We ran PET-OMat-S (machine-learned potential) on ZrAl2Mn3 (space group P4/mmm, No. 123) (remark: doubtful: it relaxed to a cell whose proportions differ from the given one's by over 8%) and found that its elastic stiffness coefficient c44 is 66.77 GPa and its Poisson's ratio νH in the Hill approximation is 0.350.